Computed values

a-SiO₂ with an OH site density of 4.1 sites/nm², reaction O-H* + MoOF4 → O-MoOF3* + HF, supercell area 1.45 nm², p_gas = 10 Pa by transition-state theory on rev-vdW-DF2//r2SCAN+rVV10 (remark: this method missed its lab check on sticking probabilities; one patch of a glass that a learned potential made; the slab has a lower form) => activation energy for reaction out of the adsorbed state from the Arrhenius equation at 250 °C 0.30 eV, base-10 logarithm of the unimolecular rate constant from the adsorbed state in s⁻¹ at 250 °C 9.5, log10 of the rate constant of the reverse reaction in s⁻¹ at 250 °C 11.9, log10 of the reactive uptake coefficient at 250 °C -0.7